DFT results

With HSE06+D3(BJ), we obtain for monoclinic Bi1 Ge1 Se1 Te2 in C2 ((001) biaxial strain, ε = +0.5%) a lowest optical phonon at the zone centre (negative if imaginary) of 21.30 cm⁻¹.

Calculations on cubic Pd1 Pt1 Sc1 Y1 in F-43m with HSE yield a lowest optical phonon at the zone centre (negative if imaginary) of 58.01 cm⁻¹.

With N12, we obtain for tetragonal Mg1 Ti1 Zn1 in P4/nmm a lowest optical phonon at the zone centre (negative if imaginary) of 97.99 cm⁻¹.

Calculations on Ag2ZnSiS2Se2 in Fmm2 (on the lattice of Ag2ZnGeS2Se2) with PET-OMat-S (machine-learned potential) yield a lowest optical phonon at the zone centre (negative if imaginary) of 41.56 cm⁻¹.

With HSE, we obtain for tetragonal Co2 Pd1 Pt1 Si2 in P4mm (uniaxial strain ∥ [110]: +2.25%, transverse dimensions constant) a lowest optical phonon at the zone centre (negative if imaginary) of 90.14 cm⁻¹.

With GGA-PBEsol, we obtain for In3AlN4 in Pm a lowest optical phonon at the zone centre (negative if imaginary) of 86.17 cm⁻¹.

Calculations on rhombohedral Hg1 In4 S1 Sb4 in R3m with GGA-PBEsol yield a lowest optical phonon at the zone centre (negative if imaginary) of 16.59 cm⁻¹.

With PET-OMat-S (machine-learned potential), we obtain for SrMn2Sn2 in I4/mmm a lowest optical phonon at the zone centre (negative if imaginary) of 40.16 cm⁻¹.

With HSE, we obtain for cubic Pt1 Sb2 in Fm-3m a lowest optical phonon at the zone centre (negative if imaginary) of 110.5 cm⁻¹.

With SevenNet-0+D3(BJ) (machine-learned potential), we obtain for tetragonal N1 O2 Sr1 Ta1 in P4mm a lowest optical phonon at the zone centre (negative if imaginary) of 88.28 cm⁻¹.

With GGA-PBEsol, we obtain for rhombohedral Cr2 Ti3 in R-3m (with the lattice vectors of Ti3Mo2) a lowest optical phonon at the zone centre (negative if imaginary) of 106.7 cm⁻¹.

With r2SCAN+rVV10, we obtain for MgGe2I6 in C2/m a lowest optical phonon at the zone centre (negative if imaginary) of 38.85 cm⁻¹.

Calculations on Sc2GaAl2N5 in R3m with HSE yield a lowest optical phonon at the zone centre (negative if imaginary) of 116.5 cm⁻¹.

With HSE, we obtain for tetragonal As1 Cu1 Ga2 S2 in I-4m2 (uniaxial strain ∥ [100]: +2%, transverse dimensions constant) a lowest optical phonon at the zone centre (negative if imaginary) of 73.54 cm⁻¹.

With GGA-PBEsol, we obtain for rhombohedral Li1 S2 Sc1 in R-3m a lowest optical phonon at the zone centre (negative if imaginary) of -141.8 cm⁻¹, a mean electronic relative permittivity of 5.518, a long-wavelength refractive index (mean over directions) of 2.349 and a birefringence (extraordinary less ordinary index) of -0.554.

With r²SCAN, we obtain for tetragonal Lu1 P2 Ti2 Zr1 in I4mm ((001) biaxial strain, ε = -0.75%) a lowest optical phonon at the zone centre (negative if imaginary) of 131.0 cm⁻¹.